We ran r²SCAN on LaTaAsO in P4/nmm and found that its average volume per atom is 19.4 Å3/atom.